First-principles data

Q: What does vdW-DF-C09 give for Sc4Ir2Zn (space group R-3m) (remark: doubtful: it includes the strain energy of another functional's geometry)?
A: The formation energy is -0.74 eV atom⁻¹.

Q: What does OFR2 give for tetragonal NiLuSi (space group I4₁md) (remark: doubtful: it includes the strain energy of another functional's geometry)?
A: The formation energy is -0.80 eV atom⁻¹.

Task: estimate the BEEF-vdW result for monoclinic Ni₅Co₅Fe₂ (space group C2/m) (remark: doubtful: it includes the strain energy of another functional's geometry).
Answer: formation energy 0.00 eV atom⁻¹

Task: estimate the rev-vdW-DF2 result for monoclinic BiScSb₂S₃Te₃ (space group Pm).
Answer: formation energy -0.58 eV atom⁻¹

Q: What does GGA-PBEsol give for Hg3ZnS4 (space group Amm2)?
A: The formation energy is -0.31 eV atom⁻¹.

Task: estimate the vdW-DF result for trigonal ReHfSe₃Te (space group P3m1).
Answer: formation energy -0.59 eV atom⁻¹

Q: What does PET-OMAD-S (machine-learned potential) give for monoclinic Al₂PtW₄Nb (space group Pm)?
A: The formation energy is -0.06 eV atom⁻¹.

Task: estimate the optB86b-vdW result for orthorhombic IrFe₅ (space group Amm2) (remark: doubtful: it includes the strain energy of another functional's geometry).
Answer: formation energy 0.00 eV atom⁻¹

Q: What does BLYP give for tetragonal Co₃Ir₄V (space group I4/mmm) (remark: doubtful: it includes the strain energy of another functional's geometry)?
A: The formation energy is -0.15 eV atom⁻¹.

Task: estimate the RPA@r2SCAN result for tetragonal strontium aluminum tantalate (space group P4/mmm) (P4/mmm (form 1) before relaxation).
Answer: formation energy -3.35 eV atom⁻¹

Task: estimate the r²SCAN result for orthorhombic Al₄NiPt₂Ir (space group Cmmm).
Answer: formation energy -0.93 eV atom⁻¹

Task: estimate the r²SCAN result for hexagonal Ni₂B₃ (space group P6₃/mmc).
Answer: formation energy 0.04 eV atom⁻¹

Task: estimate the rev-vdW-DF2 result for cubic RhIrMo₆ (space group Pm3̄).
Answer: formation energy -0.03 eV atom⁻¹

Q: What does DFT-LDA give for tetragonal Al₄Pd₃AgSr₂ (space group P4̄m2) (remark: doubtful: it includes the strain energy of another functional's geometry)?
A: The formation energy is -0.63 eV atom⁻¹.

Task: estimate the r2SCAN+D4 result for triclinic CH₈N₄O₄S (space group P1̄) (remark: doubtful: it includes the strain energy of another functional's geometry).
Answer: formation energy -0.70 eV atom⁻¹

Task: estimate the GGA-PBEsol result for tetragonal Au₂RuFeO₈ (space group I4̄).
Answer: formation energy -0.37 eV atom⁻¹

Q: What does r²SCAN give for tetragonal Al₄Co₅Si (space group P4/mmm)?
A: The formation energy is -0.54 eV atom⁻¹.

Q: What does rMS-RPBEl give for Zr2Ag2Mg3Sn (space group Fmmm) (remark: doubtful: it includes the strain energy of another functional's geometry)?
A: The formation energy is -0.19 eV atom⁻¹.

Q: What does TM give for tetragonal Pt₂TaLi (space group P4/mmm)?
A: The formation energy is -0.57 eV atom⁻¹.

Q: What does GGA-PBEsol give for CrIrCoSn (space group F-43m)?
A: The formation energy is 0.01 eV atom⁻¹.

Task: estimate the PET-OMAD-S (machine-learned potential) result for NbHfPt2S8 (space group C2/m) (remark: doubtful: it includes the strain energy of another functional's geometry).
Answer: formation energy -0.87 eV atom⁻¹

Task: estimate the HSE result for YTaPb (space group P4/nmm).
Answer: formation energy -0.28 eV atom⁻¹

Q: What does TM give for tetragonal SnCo₄Fe₃ (space group P4/mmm) (remark: doubtful: it includes the strain energy of another functional's geometry)?
A: The formation energy is -0.11 eV atom⁻¹.

Task: estimate the HSE result for tetragonal BaSbTe₂F (space group P4/mmm) (remark: doubtful: it includes the strain energy of another functional's geometry).
Answer: formation energy -1.39 eV atom⁻¹